erbium manganite (space group Pnma) by r2SCAN+U (remark: 4f moments left out) → total magnetic moment per atom 0.80 μB/atom
V<sub>8</sub>BC<sub>13</sub>H<sub>13</sub>Se<sub>16</sub> (space group P3) by r2SCAN meta-GGA (remark: the magnetic order is undecided) → total magnetic moment per atom 0.17 μB/atom